When TiNbVSn (space group #216) is calculated with PBEsol (remark: doubtful: the moment doesn't fit the electron count, so bands are partly filled on this k-mesh), the electronic DOS in a window of about ±0.4 eV centered on the Fermi energy is 0.775 states/eV per atom, the degree of spin polarisation around EF is -7.78 % and the largest local magnetic moment (spin contribution) is 0.801 Bohr magnetons.